First-principles data

## free-standing (210)-cut slab of Pbca TiO2 (brookite) containing 4 layers of metal atoms, indices for (a, b, c) = (9.2, 5.4, 5.1) Å, 4 H2O(ads) per 73 Å² on each side
r2SCAN+rVV10 results
remark: not checked against measurements; these methods wrongly put other TiO2 phases below rutile
excess energy over bulk rutile (space group P42/mnm) and isolated H2O at 0 K: -26.1 meV per cation
bulk transformation energy from rutile (P42/mnm) to the polymorph from which the slab was cut: -15.8 meV per cation